First-principles data

NiSi [Pnma], Pd on Si's site
functional: PBEsol on r²SCAN geometries
remark: not checked against measurements; may not be converged with the cell's size
solution energy (against bulk Pd and bulk Si): 1.41 eV

regular Al-O bond near the a-Al₂O₃/a-InGaZn₄O₇ interface, 2.9 Å into the amorphous Al2O3 from interface 1, total charge 0, reaction: Al-O + H2 → Al-H + H-O
functional: r²SCAN+rVV10
remark: one path at one site in one model; not checked against measurements
reverse barrier: 0.13 eV

intermediate for Si-N bond breaking in wet etching of SiCN by aqueous HF₂⁻ (cluster model Si(NH₂)₃-NHCH₃), 3 further explicit waters, etchant at 1 mol/L, associative path; at this point: adduct
functional: B3LYP-D4/C-PCM
Si-N distance (bond to the leaving group): 2.029 Å
Si-F distance (new bond): 1.728 Å
angle between the new bond and the bond to the leaving group: 177 degrees

the asymmetric 45° grain boundary (-3 0 -1)/(5 -3 4) in C11b WSi2
functional: r²SCAN
excess volume per area: 0.37 Å
shortest Si-Si distance: 2.28 Å
shortest Si-W distance: 2.35 Å
shortest W-W distance: 3.01 Å

isolated Na⁰–K⁰ atom pair, lowest-lying state found, unrestricted orbitals
functional: scalar-relativistic r²SCAN
expectation value of S² (0.125 Å apart): 0.00
expectation value of S² (0.15 Å apart): 0.00
expectation value of S² (0.2 Å apart): 0.00
expectation value of S² (0.25 Å apart): 0.00
expectation value of S² (0.3 Å apart): 0.00
expectation value of S² (0.35 Å apart): 2.00

low-density non-crystalline InGaZnO₄ (mass density 4.75 g/cm³), Zn atom (neighbours O at 1.81, 1.86 and 2.03 Å; nearest metal In at 3.13 Å; 2.93 Å from the defect) at an O vacancy (charge +2; the missing O was bonded to 2 In, 1 Ga and 1 Zn; nearest metals Ga at 2.1 Å, In at 2.2 Å, In at 2.7 Å, Zn at 2.9 Å and Ga at 3.1 Å)
functional: r²SCAN
remark: such values missed their lab check; a learned potential made the glass; includes a lasting rearrangement of the glass; the sign means little, as η is near 1
quadrupole coupling C_Q of ⁶⁷Zn: 48.1 MHz
field-gradient asymmetry η: 0.96

short-circuited metal-ferroelectric-metal capacitor with (001)-oriented Pca21 HfO₂ and IrAl(110) electrodes, sharp-interface monodomain model, 8 cation planes, IrAl (CsCl prototype) strained to the film's in-plane cell, cubic fluorite reference for P
functional: r²SCAN+rVV10
remark: not checked against measurements; sensitive to the k-mesh
out-of-plane electric field in the film (negative if it opposes the polarization): 0.0 MV/cm

initially bare Cu(111), after adsorbing 9.1 I per nm², 0.66 nm² cell
functional: r²SCAN+rVV10
remark: a rebuilt layer, which a real surface needn't reach; from a provisional projection
mean I-Cu ICOHP (added I bonded to 3 Cu): -1.30 eV
mean I-Cu bond order ICOBI (added I bonded to 3 Cu): 0.22

low-cristobalite SiO₂(101) with 4.9 single silanol groups per square nanometre, reaction O-SiCl3* + H → O-SiCl2* + HCl (ligand's removal by a hydrogen atom; following O-H* + SiCl4 → O-SiCl3* + HCl; the grafted Si is bonded to one O of the surface), in-plane supercell area 1.63 nm²
functional: ωB97M-V//r²SCAN+rVV10 with a CCSD(T) cluster correction
remark: not checked against measurements
activation barrier (from the adsorbed state): 0.87 eV
transition-state energy (relative to the separated reactants): 0.89 eV
reverse barrier (from the adsorbed products): 0.82 eV
overall barrier (largest rise from any state to a later one, desorption included): 0.89 eV

6-cation-layer α-Al₂O₃(11-20) slab (corundum, R-3c) in vacuum, planes indexed using lattice constants 4.8, 4.8, 13.0 Å, after adsorption of 5 H₂O on each face of the 36 Å² cell
functional: r²SCAN+rVV10
remark: not checked against measurements
energy relative to the bulk α (corundum, R-3c) phase and free H2O at 0 K: -154.7 meV per cation

isolated Rb⁰–Ir⁰ atom pair, lowest-lying state found, unrestricted orbitals
functional: scalar-relativistic CCSD(T)
remark: unlike r2SCAN's
net number of unpaired spins (2 Å apart): 0.00

amorphous indium gallium zinc oxide with an atomic ratio of In:Ga:Zn = 1:3:6, Ga atom (bonded to 5 O; 3.72 Å from the defect) at interstitial H (charge -1; as H on metal; nearest metals Ga at 1.6 Å, Ga at 2.3 Å, Zn at 2.6 Å, Zn at 3.1 Å and Zn at 3.3 Å)
functional: r²SCAN
remark: not checked against measurements; a learned potential made the glass; usually not the lowest form at this charge; without the cell's charged background, about 0.2 eV higher per unit of positive charge; with the core hole its sign may differ
initial-state Ga 1s binding-energy shift (relative to its element's mean in the defect-free film): 0.28 eV
initial-state Ga 1s binding-energy shift (relative to the same atom without the defect): -0.03 eV

bare W(110), tricarbonyl(trimethylenemethane)ruthenium adsorbed on a full inhibitor layer of (dimethylamino)trimethylsilane (bound by SiMe3(NMe2) → SiC5H14N* + ½ H2; 2.0 per nm²), 1.48 nm² cell
functional: r²SCAN+rVV10
remark: not checked against measurements; it binds more strongly between the inhibitors
molecular adsorption energy (negative if bound): -0.39 eV

gaseous ScEtCl2, name: dichloro(ethyl)scandium
functional: ωB97M-V without VV10//ωB97X-D3(BJ)
remark: not checked against measurements
mean static electronic polarizability: 12.9 Å³

AlH/Ru(0001) adsorption system
functional: rev-vdW-DF2
shortest bond from adsorbate Al to surface Ru: 2.48 Å
shortest bond from adsorbate H to surface Ru: 1.70 Å
Al-H bond length within the adsorbate: 1.93 Å

*SiH₂Br₂ → *SiH₂Br + *Br over Mo(110)
functional: rev-vdW-DF2
remark: this method missed its lab check; it probably has a faster way to split; further bonds break past the saddle
activation barrier from the adsorbed reactant: 0.08 eV
energy of the transition state relative to the gas-phase reactant: -2.64 eV

orthorhombic IrSi (iridium monosilicide) [Pnma], off-stoichiometric, +0.2 at.% Ir
functional: PBEsol + transition-state theory with r²SCAN vibrations
remark: the same calculation in r2SCAN missed its lab check on diffusion in compounds; the perfect crystal would probably distort at 0 K; a lower path may exist; the crystal distorts easily, so it may depend on the cell; may not be converged with the cell's size
Arrhenius activation energy at 300 °C of the net-transport (not tracer) diffusivity of Ir (along a): 2.25 eV
log10 of the net-transport (not tracer) diffusivity of Ir in cm²/s at 100 °C (along a): -36.5
log10 of the net-transport (not tracer) diffusivity of Ir in cm²/s at 300 °C (along a): -25.8
log10 of the net-transport (not tracer) diffusivity of Ir in cm²/s at 400 °C (along a): -22.9

Si(100) slab with F surface coverage of 16.9 atoms per square nanometre, built from the bare p(2×2) surface with buckled dimers, removal of one surface atom as SiF2(g), 1.18 nm² slab cell
functional: RPBE//r²SCAN+rVV10
remark: not checked against measurements; a rebuilt layer, which a real surface needn't reach; an upper bound
removal energy (at the easiest site found, with any ligands taken from the surface): 0.47 eV

adsorbed molybdenum cluster of 4 atoms on clean distorted cubic TaN(100), most stable isomer lying flat on the surface
functional: PBEsol
remark: a soft, vacancy-free slab, unlike the real crystal
shortest Mo-Mo distance within the cluster: 2.46 Å
shortest distance to a surface N atom: 2.02 Å
net Bader charge on the cluster: 0.38 e
net Hirshfeld spin moment on the cluster: 0.0 μB
adhesion energy against the free cluster frozen in this shape (positive if bound): 11.89 eV

zinc-blende Si₀.₅Ge₀.₅ [F-43m], nearest-neighbor Vac_Si–B_Ge pair, an ordered alloy, charge 0, spin 1/2, about Cs symmetry, nucleus: Ge with 3 Si at 2.39 to 2.40 Å, with the most spin
functional: r²SCAN on HSE06 geometries
remark: the isotropic part lacks core polarization
isotropic ⁷³Ge hyperfine coupling a: -141 MHz
axial ⁷³Ge hyperfine coupling b (A∥ = a + 2b): -20.1 MHz

free-standing (101) slab of polar orthorhombic (Pca21) ZrO₂ with 8 cation layers, bulk P along [001], H₂O surface density of 4 per 37 Å² on each of the two faces
functional: PBEsol on r²SCAN+rVV10 geometries
remark: not checked against measurements
energy of the crystal that it was cut from relative to the bulk monoclinic (P21/c) phase: 52.3 meV per cation

amorphous In-Ga-Zn oxide (In:Ga:Zn = 1:2:1), Zn atom (bonded to 4 O and 1 H; to 5 O without the defect; 1.92 Å from the defect) at an O vacancy holding one H (charge -1; as H on metal; the missing O was bonded to 1 In and 2 Ga; nearest metals In at 1.6 Å, Ga at 1.7 Å, Ga at 2.0 Å, Zn at 3.4 Å and In at 3.8 Å)
functional: HSE06 on r²SCAN geometries
remark: such values missed their lab check; a learned potential made the glass; metals trap two of the electrons, and in HSE06 such forms are almost never as stable as charge +1
quadrupole coupling C_Q of ⁶⁷Zn: 30.2 MHz

diamond-cubic Ge [Fd-3m], Ta on Ge's site, net spin 1 μB at charge 0 and 2 μB at charge -1
functional: DD-r²SCAN
mass-weighted displacement ΔQ between the charge states (0/-1): 0.99 amu^½ Å
largest displacement of an atom between the charge states (0/-1): 0.03 Å

dissociation of RuFCl₃ into RuCl₃ and F in the gas phase
functional: r²SCAN-D4//ωB97X-D3(BJ)
remark: not checked against measurements; a ground state's spin is unsure
bond dissociation energy at 0 K: 3.37 eV

reaction CH2NH* → CH2* + NH* on Si/Ti-terminated C54-TiSi2(131) (axes a < b < c)
functional: harmonic transition-state theory on r²SCAN+rVV10//rev-vdW-DF2
remark: the same calculation in rev-vdW-DF2 missed its lab check on barriers
log10 of the forward rate constant in s⁻¹ (200 °C): 2.1
log10 of the forward rate constant in s⁻¹ (300 °C): 4.2
log10 of the forward rate constant in s⁻¹ (400 °C): 5.7
log10 of the backward rate constant in s⁻¹ (300 °C, per site at unit coverages): -7.6
log10 of the reaction probability per collision from the gas (300 °C): 0.0

3C-silicon carbide [F-43m], nearest-neighbor Hᵢ–Vac_Si pair, 3C polytype, charge 0, spin 3/2, about C3v symmetry, nucleus: Si with 4 C at 1.85 to 1.90 Å, 1.85 Å from the atom with the most spin, mean of 3 alike
functional: HSE06
remark: a state with opposed spins is lower; not HSE06's ground state
net spin on the atom (in its Voronoi cell): 0.010 electrons
net s spin on the atom (in its PAW sphere): -0.004 electrons
net p spin on the atom (in its PAW sphere): -0.008 electrons
net d spin on the atom (in its PAW sphere): 0.012 electrons

an interstitial N2 molecule in amorphous In-Ga-Zn oxide (In:Ga:Zn = 3:2:1), charge 0, as an N2 molecule, with N bonded to no metal, and N bonded to no metal
functional: r²SCAN
remark: a learned potential made the glass
N-N bond length: 1.093 Å
highest harmonic wavenumber of the defect's atoms, with the host held: 2399 cm-1
mean Bader charge of that N: -0.03 e

structurally rearranged amorphous Si₃N₄ surface bearing NH₂ and NH groups, one impact of a neutral 5 eV H atom, incident at 90° to the surface plane, undeflected path 1.12 Å from N and 0.41 Å from Si, respectively 4.2 and 5.2 Å beneath the highest host atom, depth positive below that atom, target temperature 0 K
functional: r²SCAN molecular dynamics
remark: one trajectory, not a mean; a learned potential made the glass
depth of the projectile (at 55.4 fs): -2.59 Å

lone Ti adatom on free-standing phosphorene-like (puckered) monolayer GeS
functional: r²SCAN+rVV10
most stable charge with Fermi level in mid gap: 0.00 e

acid hydrolysis of the Si–O bond in the low-k organosilicate cluster model Si(CH₃)₂(OH)-OSiH₃ by aqueous H₃O⁺, 3 additional explicit H₂O, etchant at 1 mol L⁻¹, associative reaction path
functional: ωB97M-V/SMD//B3LYP-D4
remark: this method missed its lab check; probably too high, as the hydronium must stay beside the bond
Gibbs energy barrier at 25 °C (largest rise from the reactants or any minimum reached first): 100.3 kJ/mol
log10 of the Eyring rate per bond in s⁻¹ (25 °C, 1 mol/L of etchant): -4.8
log10 of the second-order Eyring rate constant per bond in L mol⁻¹ s⁻¹ (25 °C, dilute limit): -4.8

orthorhombic Na₂In [C222₁], at the r2SCAN equilibrium geometry, lattice constants ordered a < c < b
functional: LAK + Boltzmann transport with a constant mean free path
remark: not checked against measurements; its Fermi surface is small, so slight doping could change this greatly
transverse orbital magnetoresistance Δρ/ρ (averaged over three axes, with field times mean free path at 100 T nm): 4.7 %
transverse orbital magnetoresistance Δρ/ρ (averaged over three axes, with field times mean free path at 1000 T nm): 180 %
longitudinal orbital magnetoresistance Δρ/ρ (averaged over three axes, with field times mean free path at 100 T nm): 0.98 %
longitudinal orbital magnetoresistance Δρ/ρ (averaged over three axes, with field times mean free path at 1000 T nm): 9.7 %

amorphous In-Ga-Zn oxide (In:Ga:Zn = 1:1:2), O atom (bonded to 2 In and 1 Ga; 3.51 Å from the defect) at interstitial H (charge +1; as a hydroxyl; nearest metals Ga at 2.4 Å, Zn at 2.5 Å, Ga at 3.2 Å, In at 3.3 Å and In at 3.6 Å)
functional: r²SCAN
remark: such values missed their lab check; a learned potential made the glass
quadrupole coupling C_Q of ¹⁷O: 5.98 MHz
field-gradient asymmetry η: 0.42